Simulation summary

DFT (r2SCAN) predicts that ZrFeNiAl (F-43m) has a logarithmic volume derivative of the magnetic moment of 2.66 and a modulus of hydrostatic compression of 140 GPa. DFT (r2SCAN) predicts that Au1 Ge2 La1 (#63) has a DOS at E_F with SOC of 0.30 per eV per atom.